{"compound": "N in fcc Cu (at the Σ3 (112)[11̄0] STGB)", "system": "solute in interstitial positions, 1.6 per nm² of boundary area", "method": "r2SCAN + Landauer transport", "remark": "this method missed its lab check on pure metals' clean boundaries; may not be converged", "increase in resistance-area product over the clean boundary [fΩ m²]": 0.258, "RA product [fΩ m²]": 0.363, "R̄ [%]": 29.0, "Landauer conductance per unit area [×10¹⁵ S/m²]": 0.7998}
{"compound": "Ru at the Σ9 (221)[11̄0] symmetric tilt grain boundary in bcc Mo", "system": "on Mo sites, solute coverage 3.36 atoms/nm²", "method": "LAK + Landauer transport", "remark": "the same calculation in r2SCAN missed its lab check on pure metals' clean boundaries; may not be converged", "increase in resistance-area product over the clean boundary [fΩ m²]": 0.049, "RA product [fΩ m²]": 0.993, "R̄ [%]": 53.3, "Landauer conductance per unit area [×10¹⁵ S/m²]": 0.5369}